First-principles data

HSE06 hybrid DFT predicts that Br_S in free-standing monolayer 2H-WS2 (remark: such sites, shapes and spins missed their lab check) has an overall spin moment when the charge is +1 of 0.0 μB, a distance from Br to the nearest W atom, charge state q = +1 of 2.59 angstrom, an atomic charge of Br by Bader partitioning, total charge +1 of -0.38 e, an overall spin moment when the charge is 0 of 1 μB, a distance from Br to the nearest W atom, charge state q = 0 of 2.62 angstrom and an atomic charge of Br by Bader partitioning, total charge 0 of -0.42 e.

HSE06 hybrid DFT predicts that a Si dangling bond (backed by two Ge and one O) with added O near the interface of HfO2/SiO2 on Si0.75Ge0.25(001) strained to Si (interface 4: lower (001) face of Si0.75Ge0.25 abutting SiO2, 0.4 Å into Si0.75Ge0.25) (remark: one site in one model; the passivant also bonds to other atoms) has a net magnetic moment (spin only) in charge state -1 of 0.00 μB, a shortest bond length of the O atom, to Si, charge state -1 of 1.638 angstrom and an IAO-based partial atomic charge on O at total charge -1 of -0.89 e.

HSE06 hybrid DFT gives an N vacancy near the pseudomorphic Al0.25Ga0.75N/GaN(0001) interface (0.9 Å inside GaN from its N-polar (000-1) interface with Al0.25Ga0.75N (interface 2), bonded to 1 Al and 3 Ga) (remark: one site in one model) a net magnetic moment (spin only) in charge state 0 of 1 μB, a closest Ga–Ga distance across the vacancy at charge 0 of 2.89 angstrom and a Hirshfeld spin population of the most spin-polarized atom, Ga, charge state 0 of 0.20 μB.

HSE06 hybrid DFT predicts that N vacancy close to the GaN(0001)/Al2O3 interface (GaN side of interface 1, the Ga-face (0001) of GaN facing Al2O3, 4.1 Å in, 4 Ga neighbours) (remark: one site in one model) has a net magnetic moment (spin only) in charge state +3 of 0.00 μB and a closest Ga–Ga distance across the vacancy at charge +3 of 3.92 angstrom.

HSE06 hybrid DFT gives O vacancy decorated with 2 H atoms near the amorphous HfO2/amorphous InGaZn4O7 interface (distance from interface 1 into the amorphous HfO2: 1.8 Å) (remark: one site in one model) a net magnetic moment (spin only) in charge state +2 of 0.00 μB.

RPBE-D3(0) on r²SCAN+rVV10 geometries gives a single Cl atom on a pristine freestanding h-BN monolayer (at the top of the permeation barrier) (remark: bonds of the sheet break open) a total magnetization of 1 μB.

rev-vdW-DF2 on r²SCAN+rVV10 geometries gives one hydrogen atom on defect-free free-standing hexagonal bilayer SiO2 (at its deepest site) a total magnetization of 1 μB.

HSE06-D3(BJ) on r²SCAN+rVV10 geometries predicts that the Xe-graphene system (single atom, defect-free sheet, no substrate) (at the top of the permeation barrier) (remark: bonds of the sheet break open; the spin state depends on the k-mesh) has a total magnetization of 2 μB.

HSE06 hybrid DFT predicts that an O vacancy with added 2 F near the interface of amorphous Al2O3 on amorphous InGaZn4O7 (1.0 Å into the amorphous InGaZn4O7 from interface 1) (remark: one site in one model) has a net magnetic moment (spin only) in charge state 0 of 0.00 μB.

HSE06 hybrid DFT gives C-for-O substitution in a freestanding monolayer of BiOCl (remark: such sites, shapes and spins missed their lab check) an overall spin moment when the charge is -2 of 0.0 μB, a distance from C to the nearest Bi atom, charge state q = -2 of 2.21 angstrom and an atomic charge of C by Bader partitioning, total charge -2 of -1.43 e.

HSE06 hybrid DFT predicts that Ge_Se in free-standing monolayer 2H-MoSe2 (remark: such sites, shapes and spins missed their lab check) has an overall spin moment when the charge is +1 of 1 μB, a distance from Ge to the nearest Mo atom, charge state q = +1 of 2.80 angstrom, an atomic charge of Ge by Bader partitioning, total charge +1 of 0.27 e, an overall spin moment when the charge is 0 of 0.0 μB, a distance from Ge to the nearest Mo atom, charge state q = 0 of 2.43 angstrom and an atomic charge of Ge by Bader partitioning, total charge 0 of 0.14 e.

HSE06 hybrid DFT gives Sb at the Ge site of monolayer GeSe in its puckered, phosphorene-type phase (free-standing) (remark: such sites, shapes and spins missed their lab check) an overall spin moment when the charge is +1 of 0.0 μB, a distance from Sb to the nearest Se atom, charge state q = +1 of 2.58 angstrom, an atomic charge of Sb by Bader partitioning, total charge +1 of 1.00 e, an overall spin moment when the charge is 0 of 1 μB, a distance from Sb to the nearest Se atom, charge state q = 0 of 2.62 angstrom and an atomic charge of Sb by Bader partitioning, total charge 0 of 0.70 e.

HSE06 hybrid DFT gives an Ga3≡N• dangling bond near the Si3N4/polar GaN interfaces (at a depth of 1.0 Å in GaN, measured from interface 2 between its N face (000-1) and Si3N4) (remark: one site in one model) a net magnetic moment (spin only) in charge state -1 of 0.00 μB, a shortest bond length of the N atom, to Ga, charge state -1 of 1.838 angstrom and an IAO-based partial atomic charge on N at total charge -1 of -0.93 e.

HSE06 hybrid DFT gives an O vacancy near the SiO2/4H-SiC(11-20) interface (3.9 Å deep in the a-SiO2 layer measured from interface 1, bonded to 2 Si) (remark: one site in one model) a net magnetic moment (spin only) in charge state 0 of 0.00 μB and a closest Si–Si distance across the vacancy at charge 0 of 2.49 angstrom.

HSE06 hybrid DFT gives S on Mo's site in free-standing monolayer MoSSe (Janus 2H) (remark: such sites, shapes and spins missed their lab check) an overall spin moment when the charge is +1 of 1 μB, an overall spin moment when the charge is 0 of 0.0 μB, an overall spin moment when the charge is -1 of 1 μB and an overall spin moment when the charge is -2 of 0.0 μB.

HSE06 hybrid DFT predicts that V_O near the a-SiO2/a-InGaZnO4 interface (5.4 Å deep in the a-InGaZnO4 layer measured from interface 1, bonded to 2 Ga, 1 In and 1 Zn) (remark: one site in one model) has a net magnetic moment (spin only) in charge state 0 of 0.00 μB and a minimum Ga-Zn distance across the vacancy (q = 0) of 2.72 angstrom.

HSE06 hybrid DFT predicts that Ti atom adsorbed on the surface of a freestanding 1T-ZrS2 monolayer (remark: such sites, shapes and spins missed their lab check) has an overall spin moment when the charge is -1 of 1 μB, a distance from Ti to the nearest S atom, charge state q = -1 of 2.33 angstrom, an elevation of the titanium atom above the sheet's outer plane of atoms with charge -1 of 0.86 angstrom, an atomic charge of Ti by Bader partitioning, total charge -1 of 1.29 e, an overall spin moment when the charge is -2 of 0.0 μB and a distance from Ti to the nearest S atom, charge state q = -2 of 2.30 angstrom.

HSE06 hybrid DFT gives Al replacing Ga near the interface of an amorphous Al2O3 layer on amorphous InGa3Zn2O8 (0.3 Å deep in the a-InGa3Zn2O8 layer measured from interface 1, bonded to 4 O) (remark: one site in one model) a net magnetic moment (spin only) in charge state 0 of 0.00 μB, a shortest bond length of the Al atom, to O, charge state 0 of 1.749 angstrom and an IAO-based partial atomic charge on Al at total charge 0 of 1.30 e.

HSE06 hybrid DFT gives a vacant O site with nitrogen introduced, located close to where amorphous Al2O3 meets the (001) face of bixbyite In2O3 (distance to interface 1: 7.3 Å, bixbyite In2O3 side) (remark: one site in one model) a net magnetic moment (spin only) in charge state -1 of 0.00 μB, a shortest bond length of the N atom, to In, charge state -1 of 2.088 angstrom and an IAO-based partial atomic charge on N at total charge -1 of -0.96 e.

rev-vdW-DF2 on r²SCAN+rVV10 geometries gives Se/h-BN (one atom on a free-standing monolayer with a single B vacancy) (position: landing site) a total magnetization of 1 μB.

HSE06 hybrid DFT gives an O vacancy near the interface of HfO2 on Si(001) (6.6 Å into the amorphous HfO2 from interface 2, the lower (001) face of Si against HfO2, at a site bonded to 3 Hf) (remark: one site in one model) a net magnetic moment (spin only) in charge state +2 of 0.00 μB and a closest Hf–Hf distance across the vacancy at charge +2 of 3.37 angstrom.

HSE06 hybrid DFT predicts that an O dangling bond (backed by one Ge) near the interface of GeO2 on Ge(001) (distance from interface 2 into the amorphous GeO2: 5.0 Å) (remark: one site in one model) has a net magnetic moment (spin only) in charge state 0 of 1 μB, a shortest bond length of the O atom, to Ge, charge state 0 of 1.775 angstrom, an IAO-based partial atomic charge on O at total charge 0 of -0.44 e and a Hirshfeld spin population of the most spin-polarized atom, O, charge state 0 of 0.91 μB.

HSE06 hybrid DFT predicts that V_O + N near the interface of a-HfO2 on a-In3GaZn2O8 (distance from interface 2 into the amorphous In3GaZn2O8: 0.5 Å) (remark: one site in one model) has a net magnetic moment (spin only) in charge state +2 of 1 μB, a shortest bond length of the N atom, to O, charge state +2 of 1.356 angstrom, an IAO-based partial atomic charge on N at total charge +2 of -0.34 e and a Hirshfeld spin population of the most spin-polarized atom, N, charge state +2 of 0.60 μB.

HSE06 hybrid DFT predicts that an N dangling bond (backed by two Si) near the interface of Si4O5N2 on Si(001) (3.7 Å into the amorphous Si4O5N2 from interface 2) (remark: one site in one model) has a net magnetic moment (spin only) in charge state 0 of 1 μB, a shortest bond length of the N atom, to Si, charge state 0 of 1.727 angstrom, an IAO-based partial atomic charge on N at total charge 0 of -0.78 e and a Hirshfeld spin population of the most spin-polarized atom, N, charge state 0 of 0.75 μB.

HSE06 hybrid DFT gives Te_S in free-standing monolayer 2H-MoS2 (remark: such sites, shapes and spins missed their lab check) an overall spin moment when the charge is 0 of 0.0 μB, a distance from Te to the nearest Mo atom, charge state q = 0 of 2.69 angstrom and an atomic charge of Te by Bader partitioning, total charge 0 of -0.10 e.

HSE06 hybrid DFT predicts that an O vacancy near the interface of SiO2 on Si(111) (5.6 Å into the amorphous SiO2 from interface 2, at a site bonded to 2 Si) (remark: one site in one model) has a net magnetic moment (spin only) in charge state +1 of 1 μB, a closest Si–Si distance across the vacancy at charge +1 of 4.09 angstrom and a Hirshfeld spin population of the most spin-polarized atom, Si, charge state +1 of 0.60 μB.

HSE06 hybrid DFT predicts that an O vacancy with added 2 F near the interface of amorphous Al2O3 on amorphous InGaZnO4 (5.1 Å into the amorphous Al2O3 from interface 1) (remark: one site in one model) has a net magnetic moment (spin only) in charge state 0 of 0.00 μB.

HSE06 hybrid DFT gives V_O near the a-ZrO2/a-Al2O3 interface (3.0 Å deep in the a-Al2O3 layer measured from interface 1, bonded to 3 Al) (remark: one site in one model) a net magnetic moment (spin only) in charge state +1 of 1 μB, a closest Al–Al distance across the vacancy at charge +1 of 3.26 angstrom and a Hirshfeld spin population of the most spin-polarized atom, Al, charge state +1 of 0.45 μB.

rev-vdW-DF2 on r²SCAN+rVV10 geometries gives an isolated Ar atom on a freestanding graphene monolayer with a single C vacancy defect (at the top of the permeation barrier) a total magnetization of 0.00 μB, a size of the largest atomic moment that opposes the main one (in its PAW sphere) of 0.18 μB and a size of the largest atomic moment (in its PAW sphere) of 0.36 μB.

HSE06 hybrid DFT gives W_In-H complex near the a-Al2O3/a-In3GaZn2O8 interface (distance from interface 1 into the amorphous In3GaZn2O8: 6.5 Å) (remark: one site in one model) a net magnetic moment (spin only) in charge state +4 of 0.00 μB.

HSE06 hybrid DFT gives V_O near the a-HfO2/a-SiO2 interface (site with 1 Hf and 1 Si neighbors in amorphous HfO2, 0.3 Å away from interface 1) (remark: one site in one model) a net magnetic moment (spin only) in charge state +1 of 1 μB, a minimum Si-Hf distance across the vacancy (q = +1) of 3.29 angstrom and a Hirshfeld spin population of the most spin-polarized atom, Si, charge state +1 of 0.51 μB.

HSE06 hybrid DFT predicts that an O vacancy near the interface of amorphous HfO2 on amorphous InGaZnO4 (0.1 Å into the amorphous InGaZnO4 from interface 2, at a site bonded to 2 Hf + 1 In + 1 Zn) (remark: one site in one model) has a net magnetic moment (spin only) in charge state 0 of 0.00 μB and a minimum Zn-In distance across the vacancy (q = 0) of 2.81 angstrom.